formula  symmetry  functional  result
rhombohedral ordered CdSe0.5S0.5  R3m, #160  perturbation theory (r²SCAN)  electronic contribution to the dielectric constant as entered in AMSET 6.0
rhombohedral ordered Bi2Te1.5S1.5  R3m, #160  vdW-DF-cx  formation energy -0.3 eV atom⁻¹